α-quartz SiO2 (P3221, No. 154), aluminum–aluminum defect pair (Al_Si–Al_Si), charge -1, C1 symmetry, atom: the defect's Al, with 4 O as neighbours by PBEsol at r2SCAN's lattice → highest single-atom vibrational wavenumber with all other atoms frozen 554 cm^-1
a-SiOCN containing 11 at.% H (Si40O40N18C10H14 cell), one Cl2 molecule, at one cell's bottleneck, in a ring of 11 Si, 1 C, 3 N and 7 O atoms, centred 2.12 Å from the nearest atom of the undisturbed glass, closest contact Cl to H 2.46 Å, at the transition state by r2SCAN+rVV10 (remark: the glass is a bond-switching model; for the intact gas, which may also react with the glass) → highest harmonic frequency of the guest (host atoms fixed) 540 cm^-1, 2nd highest harmonic frequency of the guest (host atoms fixed) 180 cm^-1, harmonic vibrational frequency of the guest's 3rd highest mode with the glass atoms frozen 150 cm^-1, rigid-host harmonic frequency ω of guest mode 4 (in descending order of frequency) 150 cm^-1, rigid-host harmonic frequency ω of guest mode 5 (in descending order of frequency) 110 cm^-1
wurtzite ZnO, nitrogen–vacancy defect pair (N_O–v_O), charge 0, spin 1/2, about Cs symmetry, nucleus: Zn with 3 O at 1.93 to 1.98 Å, 3.37 Å from the atom with the most spin by HSE06 (remark: this charge is never the stable one; the isotropic part lacks core polarization) → ⁶⁷Zn A-tensor principal value closest to zero 55.5 MHz, middle ⁶⁷Zn A-tensor principal value (ordered by magnitude) 55.8 MHz, largest-magnitude principal value of the ⁶⁷Zn hyperfine tensor 69.8 MHz
cubic Al (Fm-3m, No. 225), stretched along [111], otherwise unconstrained by r2SCAN → tensile stress (true) at 15% extension 11.1 GPa
gas-phase dissociative electron attachment e⁻ + GeCl2(NMe2) → GeCl(NMe2)⁻ + Cl by PBE0-D3(BJ)//ωB97X-D3(BJ) (remark: not checked against measurements) → 0 K thermochemical threshold energy 1.52 eV
an extra Co atom in amorphous Si3N4, charge +2, mean over cells' lowest sites by r2SCAN (remark: a learned potential made the glass; the guest binds to a flaw of the glass in some cells) → atoms-in-molecules (AIM) charge on Co 1.16 e, total magnetisation 3 μB
non-crystalline In–Ga–Zn oxide with [In]:[Ga]:[Zn] = 1:3:2, Ga atom (bonded to 4 O; 2.42 Å from the defect) at interstitial H (charge +1; as a hydroxyl; nearest metals Ga at 2.4 Å, In at 2.7 Å, In at 2.7 Å, Ga at 3.0 Å and Zn at 3.3 Å) by LAK on r2SCAN geometries (remark: such values missed their lab check; a learned potential made the glass) → quadrupole interaction constant C_Q of the ⁷¹Ga nucleus -20.5 MHz
cassiterite (SnO2), iron substituting for tin, charge 0, spin 2, about D2h symmetry by HSE06 → summed spin population Σρ(Fe) 3.76 electrons, summed spin population Σρ(O) 0.20 electrons, summed spin population Σρ(Sn) 0.04 electrons
transition state of the gas-phase ligand exchange SiH3N(CH3)2 + Al(CH3)3 → SiH2(CH3)(N(CH3)2) + AlH(CH3)2, singlet-state reaction by ωB97X-D3(BJ) → r_Si–H (breaking bond) 1.63 angstrom, bond order (Mayer) of the Si–H bond undergoing cleavage 0.46, r_Al–C (breaking bond) 2.06 angstrom, bond order (Mayer) of the Al–C bond undergoing cleavage 0.67, d(Si–C) of the forming bond 2.30 angstrom, BO_Mayer(Si–C) of the forming bond 0.48
Al(EtCp)(CH3) adsorbed on Al-terminated RuAl(100) by optB88-vdW//rev-vdW-DF2 (remark: the same calculation in rev-vdW-DF2 missed its lab check) → formation energy w.r.t. Al(s) + CH4(g) + H2(g) 6.28 eV
aqueous Si-O scission with F⁻ as the etching species (SiF3-OSi(OH)F2 cluster for SiO2), 3 additional explicit water molecules, 1 M etchant, associative mechanism by r2SCAN-D4/SMD//B3LYP-D4 (remark: this method missed its lab check; no saddle was found, so a constrained structure stands in for it) → free energy of TS1 with respect to the isolated reactants at 25 °C (Si–O formation with 2 H transfers) 4.5 kJ/mol
Si dangling bond back-bonded to three C atoms near the interface of SiO2 on the polar faces of 4H-SiC (model 3), 0.6 Å into the 4H-SiC from interface 1, the Si face, (0001), of 4H-SiC against SiO2, total charge 0, reaction: Si• + H2 → Si-H + H by RPBE (remark: one path at one site in one model; the released atom ends up bonded, not free; the same calculation in HSE06 missed its lab check) → energy of the transition state relative to the final state 1.85 eV
KGa (Pnma), r2SCAN structure, axes b < c < a by PBEsol + Boltzmann transport with a constant mean free path (remark: not checked against measurements) → orbital MR (B ⊥ I, Bλ = 100 T nm, three-axis average) 6.1 %, orbital MR (B ⊥ I, Bλ = 1000 T nm, three-axis average) 120 %, longitudinal Lorentz-force magnetoresistance Δρ/ρ0 (three-axis mean, B × mean free path = 100 T nm) 2.8 %, longitudinal Lorentz-force magnetoresistance Δρ/ρ0 (three-axis mean, B × mean free path = 1000 T nm) 27 %
intermediate of the gas-phase ligand exchange RhCp(CO)2 + Al(CH3)3 → Rh(CH3)(CO)2 + Al(CH3)2Cp, singlet spin state, has both the bonds the reaction breaks and those it forms, lies off the path by ωB97X-D3(BJ) → ΔS with respect to the free reactants at 298 K and 1 bar -197.2 J/(mol K), bond length d_Rh–Al of the additional bond between the two reacting species 2.68 angstrom, Rh-Al Mayer bond order (extra bond between the reactants) 0.21, net Hirshfeld charge on the first reactant moiety 0.15 e
reaction Rh(Me-amd)(CO)2(g) + 2 NH3(g) → Rh(s) + 4 HCN(g) + 2 CO(g) + 11/2 H2(g), Me-amd: N,N'-dimethylacetamidinate by r2SCAN+rVV10//rev-vdW-DF2 (remark: this method missed its lab check, putting depositions too far uphill) → ZPE-uncorrected reaction energy (electronic energies only) 10.10 eV, reaction free energy ΔG(T = 200 °C, pi = 1 bar for each gas) 3.15 eV, reaction free energy ΔG(T = 300 °C, pi = 1 bar for each gas) 2.01 eV, reaction free energy ΔG(T = 400 °C, pi = 1 bar for each gas) 0.86 eV
Ti substituting for Al at the metastable form of the coincidence interface of RuAl(110) with O-terminated α-quartz SiO2(0001), one solute atom per 1.26 nm², matched at 10:6 surface cells, rotated by 0°, SiO2 strained by 1.1% and -1% by PBEsol (remark: the same calculation in r2SCAN missed its lab check; an idealized interface, with no sites tried inside the SiO2; the partner has distorted; the clean interface may be only metastable; the interface was relaxed in a higher electronic state; the conductor would break within itself first; the fracture surfaces are metastable; the bare oxygen-rich face may have a lower form) → Rice-Wang change in work of separation per solute atom, solute on the RuAl fracture surface (negative if embrittling) 0.07 eV